Calculated properties

At the DFT (r2SCAN) level, BaZnSi3O8 (P-1) (at 300 K) shows a median free path (heat carriers) of 16 nm, a median speed (heat carriers) of 2.4 km/s and a median lifetime (heat carriers) of 5.8 ps. According to DFT (r2SCAN), Mg<sub>3</sub>InGaO<sub>6</sub> (R3m, No. 160) (for T = 300 K) has a median free path (heat carriers) of 49 nm, a median speed (heat carriers) of 3.4 km/s and a median lifetime (heat carriers) of 15 ps. At the DFT (r2SCAN) level, lithium peroxide (Pnma, No. 62) (for T = 300 K) shows a median free path (heat carriers) of 7.5 nm, a median speed (heat carriers) of 6.1 km/s and a median lifetime (heat carriers) of 1.3 ps. At the DFT (r2SCAN) level, spinel magnesium scandium selenide (for T = 300 K) shows a median free path (heat carriers) of 110 nm, a median speed (heat carriers) of 2.3 km/s and a median lifetime (heat carriers) of 35 ps. According to DFT (r2SCAN), Cu<sub>2</sub>ScGaO<sub>4</sub> (P-3m1, No. 164) (for T = 300 K) has a median free path (heat carriers) of 62 nm, a median speed (heat carriers) of 3.7 km/s and a median lifetime (heat carriers) of 15 ps. According to DFT (r2SCAN), Ca<sub>2</sub>MnAs<sub>2</sub> (Ibam, No. 72) (for T = 300 K) has a median free path (heat carriers) of 35 nm, a median speed (heat carriers) of 2.6 km/s and a median lifetime (heat carriers) of 11 ps. According to DFT (r2SCAN), Na3AgO2 (Ibam) (at 300 K) has a median free path (heat carriers) of 26 nm, a median speed (heat carriers) of 2.5 km/s and a median lifetime (heat carriers) of 10 ps. According to DFT (r2SCAN), Ca<sub>2</sub>PF (Pmmn, No. 59) (for T = 300 K) has a median free path (heat carriers) of 16 nm, a median speed (heat carriers) of 3.2 km/s and a median lifetime (heat carriers) of 4.7 ps. At the DFT (r2SCAN) level, SrBi<sub>6</sub>O<sub>4</sub>(PO<sub>4</sub>)<sub>4</sub> (P-1, No. 2) (for T = 300 K) shows a median free path (heat carriers) of 12 nm, a median speed (heat carriers) of 1.9 km/s and a median lifetime (heat carriers) of 5.8 ps. According to DFT (r2SCAN), Sr<sub>2</sub>PtTiO<sub>6</sub> (P2<sub>1</sub>/c, No. 14) (for T = 600 K) has a median free path (heat carriers) of 4.9 nm, a median speed (heat carriers) of 2.9 km/s and a median lifetime (heat carriers) of 1.8 ps. According to DFT (r2SCAN), grandidierite MgAl<sub>3</sub>SiO<sub>6</sub>(BO<sub>3</sub>) (for T = 600 K) has a median free path (heat carriers) of 25 nm, a median speed (heat carriers) of 4.7 km/s and a median lifetime (heat carriers) of 4.2 ps.